Y2SiTe [I41/amd, no. 141] was studied in r2SCAN meta-GGA, where its calculated band gap equals 0.00 eV.

Within r²SCAN+rVV10, Ba9Y2Si6O24 [R-3, no. 148] is found to have a heat of formation of -3.39 eV atom⁻¹.

Within G0W0 with spin-orbit coupling, Sr2GaGeN [P21/m] is found to have a calculated band gap of 0.67 eV.

Within r²SCAN+rVV10, Sr5Bi2Te2Se6 [P-3m1, no. 164] is found to have a heat of formation of -1.69 eV atom⁻¹.